Rb2YSbTe4 in P2/m
functional: r2SCAN
remark: doubtful
harmonic mean of the directional hole effective masses: 0.432 m_e

Cd6S4TeSe in Cm
functional: PBEsol+D3(BJ)
harmonic mean of the directional hole effective masses: 0.259 m_e

NaAlS2 in C2/c
functional: LDA
remark: doubtful: it relaxed to a cell whose proportions differ from the given one's by over 8%
harmonic mean of the directional hole effective masses: 0.644 m_e
G_Hill: 17.30 GPa
Hill Young's modulus EH: 43.43 GPa
highest zone-center phonon frequency of the computed cell: 500.8 cm-1
Poisson's ratio (Hill): 0.255
isotropic aggregate VP: 4.705 km/s

AlB4N5 in R3m
functional: r2SCAN
harmonic mean of the directional hole effective masses: 0.931 m_e

AgGaSe2O8 in C2/m
functional: r2SCAN
remark: doubtful
harmonic mean of the directional hole effective masses: 4.348 m_e

Sr6Te2S3Se in C2
functional: r2SCAN+D3(BJ)-ATM
harmonic mean of the directional hole effective masses: 0.505 m_e
ΔE_mix vs. C2/m Sr6S5Se and C2/m Sr6Te5Se: 40.33 meV atom⁻¹

MgCdVO4 in Cm
functional: OFR2
remark: doubtful
harmonic mean of the directional hole effective masses: 4.369 m_e

Mg2Hg4SeS5 in Cm
functional: SOGGA
harmonic mean of the directional hole effective masses: 0.202 m_e
ΔE_mix vs. Imm2 MgHg2S3 and Imm2 MgHg2Se3: 7.374 meV atom⁻¹

RaInO6I in P312
functional: LDA
remark: doubtful
harmonic mean of the directional hole effective masses: 2.323 m_e

CsKSn2O3 in C2
functional: PBEsol
harmonic mean of the directional hole effective masses: 0.275 m_e
G_Hill: 12.85 GPa
Hill Young's modulus EH: 32.18 GPa
Poisson's ratio (Hill): 0.252
isotropic aggregate VP: 2.887 km/s

CdZnAl4O8 in F-43m
functional: r2SCAN
remark: doubtful
harmonic mean of the directional hole effective masses: 0.949 m_e

Cd4BrCl7 in Pm
functional: HSE06+D3(BJ)
remark: doubtful
harmonic mean of the directional hole effective masses: 1.237 m_e

Na2ZnSiSe2S2 in C2
functional: r2SCAN
harmonic mean of the directional hole effective masses: 0.667 m_e
G_Hill: 13.47 GPa
Hill Young's modulus EH: 34.94 GPa
Poisson's ratio (Hill): 0.297
isotropic aggregate VP: 3.806 km/s

Be4IrAl in F-43m
functional: r2SCAN
harmonic mean of the directional hole effective masses: 0.268 m_e

Mg3ZnS3Te in Pm
functional: r2SCAN
harmonic mean of the directional hole effective masses: 0.416 m_e

ordered ZnS0.8Te0.2 in I-4m2
functional: LDA
harmonic mean of the directional hole effective masses: 0.443 m_e
G_Hill: 33.91 GPa
Hill Young's modulus EH: 88.89 GPa
elastic modulus C11: 136.1 GPa
elastic modulus C12: 37.40 GPa

Hf2SnSSe5 in P3m1
functional: LDA
remark: doubtful: the gap is so narrow that the bands may be inverted
harmonic mean of the directional hole effective masses: 0.257 m_e

Cd2MnI5Cl in Cm
functional: r2SCAN+rVV10
remark: doubtful
harmonic mean of the directional hole effective masses: 0.793 m_e

CsRbLi2Hg2S4 in Cmm2
functional: AM05
remark: doubtful
harmonic mean of the directional hole effective masses: 1.742 m_e

BaNb2O6 in C2/m
functional: r2SCAN+D3(BJ)
remark: doubtful
harmonic mean of the directional hole effective masses: 1.412 m_e

K2MgSiS4 in I-42m
functional: PBEsol
harmonic mean of the directional hole effective masses: 1.325 m_e
G_Hill: 15.71 GPa
Hill Young's modulus EH: 39.90 GPa
elastic modulus C11: 52.55 GPa
elastic modulus C12: 12.24 GPa

Cs2BaCa2Se4 in C2/m
functional: r2SCAN+D3(BJ)
remark: doubtful
harmonic mean of the directional hole effective masses: 1.442 m_e

KNaCdO2 in C2/m
functional: PBEsol
remark: doubtful
harmonic mean of the directional hole effective masses: 0.971 m_e

Zn8Sn3GeO16 in Cm
functional: r2SCAN+D3(BJ)
remark: doubtful
harmonic mean of the directional hole effective masses: 1.201 m_e

Al3GaSb2Bi2 in Fmm2
functional: r2SCAN
harmonic mean of the directional hole effective masses: 0.082 m_e
highest zone-center phonon frequency of the computed cell: 318.9 cm-1
ΔE_mix vs. P-4m2 Ga2SbBi and P-4m2 Al2SbBi: 3.552 meV atom⁻¹

ScInW2O8 in P-3m1
functional: MGGAC
remark: doubtful
harmonic mean of the directional hole effective masses: 4.463 m_e

TlMgAlCl6 in P312
functional: r2SCAN
remark: doubtful
harmonic mean of the directional hole effective masses: 0.759 m_e

Al2Ga2As3Sb in Amm2
functional: WC
harmonic mean of the directional hole effective masses: 0.111 m_e

In2STeSe in Cc
functional: r2SCAN
remark: doubtful
harmonic mean of the directional hole effective masses: 0.536 m_e

Hg3Se2Te in C2
functional: PBEsol+SOC
remark: doubtful: the gap is so narrow that the bands may be inverted
harmonic mean of the directional hole effective masses: 0.428 m_e

KSeO2H in P21/m
functional: LDA
remark: doubtful
harmonic mean of the directional hole effective masses: 2.280 m_e

Mg2PbSiPAs3 in P1
functional: PBEsol
harmonic mean of the directional hole effective masses: 0.247 m_e
G_Hill: 22.88 GPa
Hill Young's modulus EH: 60.29 GPa
Poisson's ratio (Hill): 0.317
isotropic aggregate VP: 4.400 km/s